Computed values

formula  symmetry  case  functional  Be acceptor transition level relative to the VBM [eV]  min(ET − EV, EC − ET) for the deepest defect level [eV]
BiGeSbO6  P312  Be-on-Bi substitution (Be(Bi))  r2SCAN, against HSE06's band edges  0.45  0.45